DFT (PBEsol) run on Ga₁₃C₂ (space group R-3m, rhombohedral), neutral gallium vacancy (next to 6 Ga), Ga-rich case, periodic cell with 30 atoms finished: E_f = 1.82 eV
DFT (PBEsol) run on PtCuAl4 (space group I422), Ru substituting for Pt, 1 in 4 finished: cell length a = 6.069 angstrom, c = 4.938 angstrom, ⟨d⟩ from the doped site to its 10 NNs = 2.543 angstrom, ΔV_atom/V_atom = -0.538 %
DFT (PBE) run on TaNb, (010) film, roughly 14 Å in thickness, a {110} face of the cubic parent, outermost niobium substituted with titanium finished: near-Fermi-level density of states (DOS, window half-width ≈ 0.2 eV) = 1.510 states/eV per atom
PBEsol+D3 run on CdI2-type MgBr₂, indium incorporated on the magnesium sublattice, doped with 25% indium and biaxially strained by -0.5% in the (0001) plane finished: calculated widest band gap in the vicinity of the Fermi level = 1.826 eV, calculated occupied-unoccupied gap = 0.000 eV [measured: undoped MgBr2 (P-3m1): band gap 8.2 eV]